Crystal; System; Theory; Remark; Segregation energy from a substitutional site in bulk Al3Sc (negative if bound) [eV]
Σ5 (210)[001] symmetric tilt CSL boundary in L1₂ Al3Sc with Sc substituted by Cl; one solute per 1.12 nm² of GB, occupying the most loosely packed Sc site; r2SCAN; "not checked against measurements; the solute relaxes over 1 Å off that site"; -1.32